Crystal & Case & Functional & Shortest bond length between an O atom of the adsorbate and an Zr atom of the surface [Å] & Length of the shortest O-H···O H-bond, measured from the surface H atom to the acceptor [Å] & Largest Δd(O-O) on adsorption [Å] \\
\hline
O₃ adsorbate on a hydroxylated monoclinic ZrO₂(001) surface with a bridging OH coverage of 7.5 per nm² & non-dissociative adsorption, θ = 0.93 nm⁻² & r²SCAN+rVV10 & 2.47 & 2.15 & 0.040 \\